Formula, Space group, Case, Functional, Volume [Å³/atom]
Ba7Ga32SnO56, C2, no spin, DFT (r2SCAN), 14.9